Computed values

We ran r²SCAN on NaEuBO3 [C2/m, no. 12] and found that its nearest neighbours (B–O) is 1.38 Å, its nearest neighbours (Na–O) is 2.25 Å and its nearest neighbours (Eu–O) is 2.54 Å.
We ran r²SCAN on HfRh2Zn [Fm-3m, no. 225] and found that its states at Fermi level with spin-orbit coupling is 0.14 per eV per atom and its cohesive energy with spin-orbit coupling is 5.41 eV/atom.